At the r2SCAN+SOC level, BaBi3(311) surface in Pm-3m, cubic (4.6 Å film) (remark: doubtful: it includes the strain energy of another functional's geometry) shows a surface energy of 0.37 J/m².
At the r2SCAN+D3(BJ)-ATM level, LaScTiIr2(100) surface in I-4m2, tetragonal (6.4 Å film) shows a surface energy of 1.69 J/m².
According to MS0, HfNb2Si2(100) surface in P4/mbm, tetragonal (3.4 Å film) (remark: doubtful: it includes the strain energy of another functional's geometry) has a surface energy of 2.76 J/m².
According to r²SCAN, Fe3B4(010) surface in Immm, orthorhombic (7.4 Å film) (remark: doubtful: it includes the strain energy of another functional's geometry) has a surface energy of 2.71 J/m².
At the PET-MAD-S 1.6 (machine-learned potential) level, the (001) surface of VMo2 in C2/m (17.4 Å film) shows a surface energy of 3.00 J/m².
At the r²SCAN level, K3NbO2S2(110) surface in Fmm2, orthorhombic (13.7 Å film) shows a surface energy of 0.28 J/m².
At the r²SCAN level, the (100) surface of Pt2Cu in Pnma (7.6 Å film) shows a surface energy of 2.06 J/m².
At the r2SCAN+rVV10 level, Ba3Mg2(101) surface in P4/mmm, tetragonal (16.8 Å film) shows a surface energy of 0.55 J/m².
At the HSE03 level, IrCoCuAl(110) surface in F-43m, cubic (8.2 Å film) (remark: doubtful: it includes the strain energy of another functional's geometry) shows a surface energy of 1.67 J/m².
According to HSE06, ScHfTaO6(100) surface in P42nm, tetragonal (4.8 Å film) has a surface energy of 1.18 J/m².
According to PET-OMAD-S (machine-learned potential), BaCa2Mg(110) surface in P4/mmm, tetragonal (11.1 Å film) has a surface energy of 0.37 J/m².
At the PET-OMat-S (machine-learned potential) level, Mg3YZn3(0001) surface in P63/m, hexagonal (4.5 Å film) shows a surface energy of 0.78 J/m².
At the HSE06 level, Hf6CuZn5(001) surface in Immm, orthorhombic (6.9 Å film) (remark: doubtful: it includes the strain energy of another functional's geometry) shows a surface energy of 1.88 J/m².
At the r²SCAN level, the (001) surface of ScPd4Au5 in P-1 (18.2 Å film) shows a surface energy of 1.33 J/m².
According to HSE06, PtPd3Bi8(0001) surface in R-3, rhombohedral (3.9 Å film) (remark: doubtful: it includes the strain energy of another functional's geometry) has a surface energy of 0.29 J/m².
According to HSE06, SrZnGa(11-20) surface in P63/mmc, hexagonal (6.8 Å film) (remark: doubtful: it includes the strain energy of another functional's geometry) has a surface energy of 0.86 J/m².
According to EAM (force field), the (100) surface of Ta8Pt in I4/mmm (19.2 Å film) has a surface energy of 2.48 J/m².
According to HSE06, Pd6SnTe2(10-10) surface in P-62m, hexagonal (12.9 Å film) (remark: doubtful: it includes the strain energy of another functional's geometry) has a surface energy of 0.62 J/m².
At the r²SCAN level, HgZn3Te4(010) surface in Cm, monoclinic (10.9 Å film) shows a surface energy of 0.25 J/m².
According to HSE06, PtSbAs(001) surface in P21/c, monoclinic (9.4 Å film) (remark: doubtful: it includes the strain energy of another functional's geometry) has a surface energy of 0.86 J/m².
At the HSE06 level, Sc4HfAl2(10-11) surface in R-3m, rhombohedral (8.2 Å film) (remark: doubtful: it includes the strain energy of another functional's geometry) shows a surface energy of 1.53 J/m².
According to PBEsol, SrB2C2(100) surface in P4/mbm, tetragonal (10.8 Å film) has a surface energy of 2.08 J/m².
At the r2SCAN+D3(BJ) level, the (0001) surface of TaRh3 in P63/mmc (13.3 Å film) shows a surface energy of 3.13 J/m².
At the MACE-MPA-0 (machine-learned potential) level, Y5RuAg4(110) surface in P4/mmm, tetragonal (9.9 Å film) shows a surface energy of 0.96 J/m².
According to r²SCAN, the (100) surface of YB in Cmcm (3.5 Å film) has a surface energy of 1.62 J/m².
At the rigid-ion Morse (force field) level, tin dioxide(100) surface in Pnma, orthorhombic (9.2 Å film) shows a surface energy of 1.31 J/m².
At the mBEEF level, HfAuIn(001) surface in Cmcm, orthorhombic (6.8 Å film) (remark: doubtful: it includes the strain energy of another functional's geometry) shows a surface energy of 1.18 J/m².
According to HSEsol, Mg4Sn3(100) surface in Immm, orthorhombic (6.5 Å film) (remark: doubtful: it includes the strain energy of another functional's geometry) has a surface energy of 0.67 J/m².
According to r²SCAN, CaLaNi4Ge2(11-20) surface in P-6m2, hexagonal (6.1 Å film) has a surface energy of 1.37 J/m².
According to SevenNet-0 (machine-learned potential), LaSeO3F(010) surface in P-1, triclinic (13.4 Å film) has a surface energy of 0.45 J/m².
According to PBEsol, the (100) surface of SrZn2GeSi in I4mm (4.3 Å film) has a surface energy of 0.94 J/m².
At the HISS level, YNbN2(11-20) surface in P63/mmc, hexagonal (4.7 Å film) (remark: doubtful: it includes the strain energy of another functional's geometry) shows a surface energy of 2.51 J/m².